First-principles data

When the (010) facet of In2Ga2As3Sb [Cm] (6.3-Å-thick slab) is calculated with PBEsol, the specific surface energy is 0.56 J/m^2. We ran r2SCAN on the (11-20) facet of wurtzite cadmium(II) telluride [P6_3mc] (11.5-Å-thick slab) and found that its specific surface energy is 0.24 J/m^2. When the (100) facet of Zr4AgCu [C2/m] (5.7-Å-thick slab) is calculated with PBEsol, the specific surface energy is 2.32 J/m^2. We ran PBEsol on the (001) facet of monoclinic nickel tungsten oxide (4.9-Å-thick slab) and found that its specific surface energy is 1.17 J/m^2. We ran PET-MAD-S 1.6 (machine-learned potential) on the (001) facet of PtSn4 [Ccce] (6.4-Å-thick slab) and found that its specific surface energy is 0.62 J/m^2. We ran LDA on the (110) surface of HfTaC2 [P4/mmm] (9.0 Å film) (remark: doubtful: it includes the strain energy of another functional's geometry) and found that its specific surface energy is 1.93 J/m^2. We ran PBEsol on the (110) surface of TiS2 [I-42d] (9.5 Å film) and found that its specific surface energy is 0.00 J/m^2. When the (001) facet of yttrium orthoniobate [P2/c] (7.9-Å-thick slab) is calculated with r2SCAN, the specific surface energy is 1.04 J/m^2. We ran PET-OMAD-S+D3(BJ) (machine-learned potential) on the (100) facet of In2AlAs2Sb [Imm2] (4.4-Å-thick slab) and found that its specific surface energy is 0.70 J/m^2. We ran LDA on the (11-20) facet of O3-NaScO2 [R-3m] (9.4-Å-thick slab) (remark: doubtful: it includes the strain energy of another functional's geometry) and found that its specific surface energy is 1.70 J/m^2. When the (010) facet of cerussite (lead(II) carbonate) [Pnma] (10.3-Å-thick slab) is calculated with PBEsol, the specific surface energy is 0.37 J/m^2. When the (111) facet of CaF2-type cobalt disilicide (9.3-Å-thick slab) is calculated with PBEsol (remark: doubtful: it includes the strain energy of another functional's geometry), the specific surface energy is 1.82 J/m^2. When the (110) surface of InTe [C2/m] (16.6 Å film) is calculated with WC (remark: doubtful: it includes the strain energy of another functional's geometry), the specific surface energy is 0.29 J/m^2. We ran PBE on the (111) surface of Ta [Im-3m] (16.3 Å film) and found that its specific surface energy is 2.74 J/m^2. In experiments on Ta (bcc, Im-3m), the mean surface energy is 2.8 J/m². When the (010) facet of CuGaAsCl [Cc] (11.8-Å-thick slab) is calculated with PBE+D4 (remark: doubtful: it includes the strain energy of another functional's geometry), the specific surface energy is 0.38 J/m^2. When the (10-10) facet of LiSbTe2 [P-3m1] (14.8-Å-thick slab) is calculated with r2SCAN (remark: doubtful: it includes the strain energy of another functional's geometry), the specific surface energy is 0.27 J/m^2. We ran r2SCAN on the (11-20) facet of rhombohedral tetraaluminium tricarbide (8.4-Å-thick slab) (remark: doubtful: it includes the strain energy of another functional's geometry) and found that its specific surface energy is 2.03 J/m^2. We ran PBE on the (110) facet of Heusler FeCo2Ge (4.1-Å-thick slab) and found that its specific surface energy is 1.68 J/m^2. We ran LDA+SOC on the (110) facet of wolfram (11.2-Å-thick slab) (remark: doubtful: it includes the strain energy of another functional's geometry) and found that its specific surface energy is 3.68 J/m^2. Experiment gives W (Im-3m) a mean surface energy of 2.8 J/m² (crystal-vapor). We ran PBE on the (001) facet of monoclinic strontium chromate(VI) (3.4-Å-thick slab) (remark: doubtful: it includes the strain energy of another functional's geometry) and found that its specific surface energy is 0.27 J/m^2. When the (10-10) surface of Hf2TiC3 [P-3m1] (8.3 Å film) is calculated with PBE (remark: doubtful: it includes the strain energy of another functional's geometry), the specific surface energy is 3.90 J/m^2. We ran r2SCAN+rVV10 on the (101) surface of LaRu2P2 [I4/mmm] (3.8 Å film) (remark: doubtful: it includes the strain energy of another functional's geometry) and found that its specific surface energy is 1.87 J/m^2. When the (001) surface of MgO [Fm-3m] (10.5 Å film) is calculated with LDA, the specific surface energy is 1.27 J/m^2. Experiment gives it a surface energy of 1.2 J/m² ((001) face, extrapolated to 0 K). When the (100) facet of Sc2InN3 [C2/m] (14.2-Å-thick slab) is calculated with PBE (remark: doubtful: it includes the strain energy of another functional's geometry), the specific surface energy is 2.11 J/m^2.